{"compound": "clean C54-TiSi2(001) relative to a-SiO2 with a surface coverage of 4.1 OH nm⁻²", "system": "initial uptake of HfCl4 after the inhibitor bis(dimethylamino)dimethylsilane (100 Pa; a layer with a one-molecule gap in each cell wherever it stays), precursor partial pressure 10 Pa", "method": "transition-state theory on optB88-vdW//r²SCAN+rVV10 (no better than guessing on published processes)", "remark": "r2SCAN+rVV10 missed its lab check on sticking probabilities; first steps on ideal surfaces, not a film's selectivity; one patch of a glass that a learned potential made; the slab has a lower form; this approach missed its lab check on selectivity; uptake on SiO2 may be too high; uptake on TiSi2(001) may be too high", "decimal log of the ratio of uptake rates on TiSi2(001) and on SiO2 at 150 °C": 0.1, "decimal log of the ratio of uptake rates on TiSi2(001) and on SiO2 at 250 °C": 0.5, "decimal log of the ratio of uptake rates on TiSi2(001) and on SiO2 at 350 °C": 1.0}